MACE-MPA-0 (machine-learned potential) gives ordered Mg0.5Zn0.5Se0.25Te0.75 in Pm, #6 (+3% biaxial strain in the (001) plane) a cell volume per atom of 31.9 Å^3/atom.
TPSS gives ZrNb5CN5 in P3m1, #156 a DOS within ~0.4 eV of EF of 0.279 states/eV per atom.
DFT (PBEsol) gives MgCdZnO3 (magnesium cadmium zinc oxide) in P1, #1 (P1 order with 53% unlike pairs) a ΔEf of -1.71 eV atom⁻¹.
DFT (PBE) predicts that ordered Ge0.125Si0.875 in Pmm2, #25 has a cell volume per atom of 20.8 Å^3/atom.
r2SCAN+D3(BJ) predicts that Hf2TiS3Se3 in Cm (-0.75% biaxial strain in the (001) plane) has a longest center-to-vertex distance in the Hf coordination polyhedron of 2.643 Å and an εzz (z normal to the (001) plane) of 0.356 %.
WC gives YMn6Sn6 in P6/mmm (+2.4% uniaxial strain along [0001], other dimensions held) a magnetic moment of 1.03 Bohr magnetons per atom.
DFT-LDA predicts that Na2TiMoO6 in R3 (-1.5% biaxial strain in the (0001) plane) has a cell volume per atom of 10.6 Å^3/atom.
r2SCAN meta-GGA predicts that CaMg5SnGeO2 in Amm2, #38 has a cell volume per atom of 16.6 Å^3/atom.
PBE+D3(BJ) predicts that Hf2TiS6 in C2/m (+2% biaxial strain in the (001) plane) has a directional harmonic mean hole mass ⟨1/mh*⟩⁻¹ of 0.579 m_0, an energy relative to the unstrained structure of 8.077 meV/atom and a ⟨σ∥⟩ (tension positive) of 3.209 GPa.
LAK gives a nanosheet of molybdenum(IV) selenide (+1% biaxial strain in its plane) an ionization energy of 5.61 eV.
revPBE gives MgAl2TiO6 in P4/mmm a computed bandgap energy of 0.50 eV.
HSE06@PBE gives ordered Cd0.25Zn0.75S0.5Te0.5 in P-4m2, #115 a computed bandgap energy of 1.58 eV.